r²SCAN+rVV10 predicts that K2ZnI2Br2 in Ama2 has a mean Bader charge (K) of 0.85 e, a mean Bader charge (Zn) of 0.91 e, a mean Bader charge (I) of -0.61 e and a mean Bader charge (Br) of -0.69 e.

r2SCAN gives Ag3InF6 in P21/c a mean Bader charge (Ag) of 0.79 e, a mean Bader charge (In) of 2.17 e and a mean Bader charge (F) of -0.76 e.

r²SCAN+rVV10 predicts that CsLi2TeCl in I4mm has a mean Bader charge (Cs) of 0.79 e, a mean Bader charge (Li) of 0.88 e, a mean Bader charge (Te) of -1.61 e and a mean Bader charge (Cl) of -0.95 e.

r2SCAN predicts that Ca3LaIn2 in Pmc21 has a mean Bader charge (Ca) of 1.26 e, a mean Bader charge (La) of 1.03 e and a mean Bader charge (In) of -2.41 e.

r²SCAN+rVV10 predicts that C3H6ClNO in P21/c has a mean Bader charge (C) of 0.55 e, a mean Bader charge (H) of 0.22 e, a mean Bader charge (O) of -1.27 e, a mean Bader charge (N) of -1.37 e and a mean Bader charge (Cl) of -0.32 e.

r2SCAN predicts that Ca2AgNiN2 in Pmmm has a mean Bader charge (Ag) of 0.12 e, a mean Bader charge (Ca) of 1.44 e, a mean Bader charge (Ni) of 0.08 e and a mean Bader charge (N) of -1.54 e.

r²SCAN+U gives MnMoF6 in P-1 a mean Bader charge (Mn) of 1.71 e, a mean Bader charge (Mo) of 2.66 e and a mean Bader charge (F) of -0.73 e.

r2SCAN predicts that Sr3Cu2Al9 in Immm has a mean Bader charge (Sr) of 1.26 e, a mean Bader charge (Cu) of -1.20 e and a mean Bader charge (Al) of -0.15 e.

r2SCAN predicts that V2Cr3Si3 in Ibam has a mean Bader charge (V) of 0.82 e, a mean Bader charge (Cr) of 0.47 e and a mean Bader charge (Si) of -1.02 e.

r2SCAN gives HfRh6Zn5 in Cmmm a mean Bader charge (Hf) of 1.75 e, a mean Bader charge (Rh) of -0.64 e and a mean Bader charge (Zn) of 0.42 e.

r²SCAN+rVV10 gives Rb4ZnSb2 in R-3m a mean Bader charge (Rb) of 0.73 e, a mean Bader charge (Zn) of -0.13 e and a mean Bader charge (Sb) of -1.40 e.

r2SCAN gives LaCo2Al in P63/mmc a mean Bader charge (La) of 1.32 e, a mean Bader charge (Co) of -1.33 e and a mean Bader charge (Al) of 1.33 e.